First-principles data

- trigonal Pt$_{2}$ZrS$_{2}$Se$_{4}$ (space group P$\bar{3}$m1, no. 164): HSE06+D3(BJ) theoretical smallest direct gap 0.843 eV